When CsRbAuAs (P21/m) is calculated with HSE06, the computed lowest direct bandgap is 1.49 eV, the bandgap calculated with spin–orbit coupling (SOC) is 1.32 eV and the computed minimum vertical band gap in the presence of SOC is 1.42 eV.
We ran HSE06 on EuCrGeO₅ (Pbam, orthorhombic) and found that its computed lowest direct bandgap is 1.81 eV.
When BiTeS (C2/m, monoclinic) is calculated with HSE06, the computed lowest direct bandgap is 0.90 eV and the bandgap calculated with spin–orbit coupling (SOC) is 0.00 eV.
When SrSnSe2 (P21/c) is calculated with r2SCAN+rVV10, the computed lowest direct bandgap is 1.33 eV and the bandgap calculated with spin–orbit coupling (SOC) is 1.23 eV.
When Rb₂BaO₂ (P3̄m1, trigonal) is calculated with HSE06, the computed lowest direct bandgap is 2.83 eV and the bandgap calculated with spin–orbit coupling (SOC) is 2.40 eV.
We ran HSE06 on Rb₂K₃NaF₆ (C2/m, monoclinic) and found that its computed lowest direct bandgap is 7.96 eV and its bandgap calculated with spin–orbit coupling (SOC) is 7.91 eV.
We ran HSE06 on NaAu₂PSe₄ (I222, orthorhombic) and found that its computed lowest direct bandgap is 1.62 eV, its bandgap calculated with spin–orbit coupling (SOC) is 1.58 eV and its computed minimum vertical band gap in the presence of SOC is 1.58 eV.
We ran r2SCAN+rVV10 on CoAu₂(CN)₈·8H₂O (P1̄, triclinic) and found that its computed lowest direct bandgap is 1.94 eV and its bandgap calculated with spin–orbit coupling (SOC) is 1.89 eV.